| formula | symmetry | system | method | remark | signed birefringence (nε − nω) |
|---|---|---|---|---|---|
| zinc-blende CdTe | F-43m | - | DFT-PBEsol | - | 0.000 |
| rock-salt BaS | Fm-3m | at 0.5 GPa | DFT-PBEsol | - | 0.000 |
| cubic ordered BaTe0.25Se0.75 | #221 | - | DFT-PBEsol | - | 0.000 |
| trigonal InAl2N3 | #164 | - | DFT-PBEsol | doubtful | 0.103 |